Computed values

With HSE06, we obtain for Ge1 V5(100) surface [#65] (4.1 Å film) a mean density of states in a window of roughly ±0.2 eV centred on EF of 0.756 states/eV per atom.

Calculations on the (100) surface of MoAlSb [I4mm] (8.6 Å film) with PBEsol yield a mean density of states in a window of roughly ±0.2 eV centred on EF of 0.807 states/eV per atom.

With SevenNet-0 (machine-learned potential), we obtain for Mg1 Ni2 Zr1 [#38] (remark: without LO-TO splitting) a highest Γ-point phonon frequency of 258 cm^-1.

With SevenNet-0 (machine-learned potential), we obtain for C2 Ce1 Co1 [#9] a V/N of 13 Å3/atom.

With PBEsol, we obtain for the (100) surface of Ni2AuZn [Pmmn] (4.2 Å film) a work function Φ of 5.1 eV.

Calculations on C4 Hf2 Nb1 W1(010) surface [#12] (6.3 Å film) with TASK yield a mean density of states in a window of roughly ±0.2 eV centred on EF of 0.372 states/eV per atom.

With r2SCAN, we obtain for Hf2TiVTa4Ge4 [Amm2] (remark: doubtful: the cell and its end members may not have kept one structure) an energy relative to the composition-weighted average of HfTiTa₂Ge₂ and HfVTa₂Ge₂ in their I4mm forms of -1.324 meV per atom.

Calculations on Co5 Ga1 Mn6 [#65] with PET-OMat-S (machine-learned potential) yield a K0 of 157 GPa.

Calculations on CaNi2Ga [P63/mmc] with vdW-DF2 (remark: doubtful: it includes the strain energy of another functional's geometry) yield a formation enthalpy of -0.4 eV atom⁻¹.

With LAK, we obtain for Co2AuSn4 [R-3m] a mean density of states in a window of roughly ±0.4 eV centred on EF of 0.526 states/eV per atom.

Calculations on Mn1 Ru1 Sc1 Si2 [#119] with PET-OMat-S (machine-learned potential) yield a formation enthalpy of -0.7 eV atom⁻¹.

Calculations on Fe1 Pt4(101̄1) surface [#166] (4.7 Å film) with MEAM (force field) yield a surface energy σ of 2.0 J m⁻².